r2SCAN run on Y2O2Te (space group Fddd) finished: 5p-projected electron count per Te site in the occupied bands = 4.7, occupied Te 5p band center relative to the valence band maximum = -1.75 eV
r²SCAN+U run on KGdCoO3 (space group Cmcm) finished: 3p-projected electron count per K site in the occupied bands = 6.0, occupied K 3p band center relative to the valence band maximum = -13.53 eV, 5d-projected electron count per Gd site in the occupied bands = 1.3, occupied Gd 5d band center relative to the valence band maximum = -3.31 eV, 4f-projected electron count per Gd site in the occupied bands = 7.1, occupied Gd 4f band center relative to the valence band maximum = -3.08 eV
r2SCAN run on W-Co compound WCo (space group #166) finished: 5d-projected electron count per W site in the occupied bands = 5.0, occupied W 5d band centre relative to E_F = -3.11 eV, 3d-projected electron count per Co site in the occupied bands = 7.8, occupied Co 3d band centre relative to E_F = -2.52 eV
r2SCAN run on vanadium tungsten manganese boride (VW₂MnB₄) (space group #25) finished: 3d-projected electron count per V site in the occupied bands = 3.9, occupied V 3d band centre relative to E_F = -2.81 eV, 5d-projected electron count per W site in the occupied bands = 5.0, occupied W 5d band centre relative to E_F = -4.06 eV, 3d-projected electron count per Mn site in the occupied bands = 5.7, occupied Mn 3d band centre relative to E_F = -2.94 eV
r²SCAN+rVV10 run on ReCO₄N₃H₆ (space group #2) finished: 5d-projected electron count per Re site in the occupied bands = 3.9, occupied Re 5d band center relative to the valence band maximum = -4.58 eV, 2p-projected electron count per C site in the occupied bands = 1.8, occupied C 2p band center relative to the valence band maximum = -5.91 eV, 2p-projected electron count per O site in the occupied bands = 4.7, occupied O 2p band center relative to the valence band maximum = -2.44 eV
r²SCAN+rVV10 run on C₁₅H₁₅NO₃ (space group #4) finished: 2p-projected electron count per N site in the occupied bands = 3.5, occupied N 2p band center relative to the valence band maximum = -5.52 eV
r2SCAN run on ordered CaIn₀.₅Al₀.₅ (space group #225) finished: 5s-projected electron count per In site in the occupied bands = 1.6, occupied In 5s band centre relative to E_F = -5.37 eV, 5p-projected electron count per In site in the occupied bands = 2.8, occupied In 5p band centre relative to E_F = -1.62 eV, 3p-projected electron count per Al site in the occupied bands = 2.7, occupied Al 3p band centre relative to E_F = -1.50 eV
r2SCAN run on Hf-Ta-Ga compound HfTa₂Ga (space group #63) finished: 4p-projected electron count per Ga site in the occupied bands = 2.6, occupied Ga 4p band centre relative to E_F = -2.44 eV